Simulation summary

## intermetallic BaRhIn in P213
r²SCAN results
unscreened Drude plasma energy: 1.98 eV
ħω of the lowest plasmon: 9.77 eV
−ε1/ε2 at 633 nm: 0.23
αs (opaque sample): 46 %
daylight transmittance of a 10 nm film: 33 %
mean ε2 over 800–2500 nm (interband only, no Drude term): 27

## intermetallic Mg3Cu7Zn2 in R-3m
r²SCAN results
unscreened Drude plasma energy: 6.88 eV
lowest unscreened intraband plasma energy over electric-field directions: 6.21 eV
ħω of the lowest plasmon: 11.33 eV
−ε1/ε2 at 633 nm: 1.8
αs (opaque sample): 19 %
daylight transmittance of a 10 nm film: 36 %

## intermetallic Y2Au2Zn in P4/mbm
r²SCAN results
unscreened Drude plasma energy: 4.57 eV
lowest unscreened intraband plasma energy over electric-field directions: 4.11 eV
ħω of the lowest plasmon: 11.06 eV
−ε1/ε2 at 633 nm: 0.75
αs (opaque sample): 37 %
daylight transmittance of a 10 nm film: 41 %

## intermetallic HfV4Mn5 in P4/mmm
r²SCAN results
unscreened Drude plasma energy: 3.98 eV
lowest unscreened intraband plasma energy over electric-field directions: 2.22 eV
ħω of the lowest plasmon: 15.56 eV
αs (opaque sample): 45 %
daylight transmittance of a 10 nm film: 26 %
width of the hyperbolic region: 0.00 eV

## Y3CoGa3Sn2 in P-62m
r²SCAN results
unscreened Drude plasma energy: 2.93 eV
ħω of the lowest plasmon: 14.22 eV
αs (opaque sample): 48 %
daylight transmittance of a 10 nm film: 18 %
width of the hyperbolic region: 0.00 eV
mean ε2 over 800–2500 nm (interband only, no Drude term): 20

## intermetallic Sr2AgIn3 in Cm
r²SCAN results
unscreened Drude plasma energy: 3.44 eV
lowest unscreened intraband plasma energy over electric-field directions: 2.82 eV
ħω of the lowest plasmon: 10.91 eV
−ε1/ε2 at 633 nm: 0.12
αs (opaque sample): 42 %
daylight transmittance of a 10 nm film: 23 %

## barium rhodium copper antimonide (Ba2RhCu3Sb4) in P-4m2
r²SCAN results
unscreened Drude plasma energy: 3.61 eV
lowest unscreened intraband plasma energy over electric-field directions: 1.72 eV
ħω of the lowest plasmon: 12.32 eV
−ε1/ε2 at 633 nm: 0.28
αs (opaque sample): 44 %
daylight transmittance of a 10 nm film: 45 %

## NbGaSb in P4/nmm
r²SCAN results
unscreened Drude plasma energy: 3.80 eV
lowest unscreened intraband plasma energy over electric-field directions: 2.14 eV
ħω of the lowest plasmon: 17.55 eV
αs (opaque sample): 52 %
daylight transmittance of a 10 nm film: 31 %
width of the hyperbolic region: 0.00 eV